Task: estimate the ωB97M-V//ωB97X-D3(BJ) result for the dissociative attachment of a free electron to SnCl2I2 (gas phase, products SnCl2I⁻ and I) (remark: not checked against measurements).
Answer: thermochemical threshold energy at 0 K -1.73 eV

Q: What does B2GP-PLYP-D3(BJ)//ωB97X-D3(BJ) give for the gas-phase EI fragmentation ZrCl3(O2CH) + e⁻ → [O2CH]⁺ (rearrangement ion) + ZrCl3 + 2e⁻ (remark: not checked against measurements)?
A: The thermochemical threshold energy at 0 K is 12.83 eV.

Task: estimate the PBE0-D3(BJ)//ωB97X-D3(BJ) result for the gas-phase ion-pair formation e⁻ + Pt(MeCp)Me3 → Pt(MeCp)Me2⁺ + CH3⁻ + e⁻ (remark: not checked against measurements).
Answer: thermochemical threshold energy at 0 K 8.88 eV

Q: What does B2GP-PLYP-D3(BJ)//ωB97X-D3(BJ) give for the gas-phase dissociative electron attachment e⁻ + ZnMe(dmae) → ZnMe⁻ + dmae (dmae: 2-dimethylaminoethoxo) (remark: not checked against measurements)?
A: The thermochemical threshold energy at 0 K is 3.56 eV.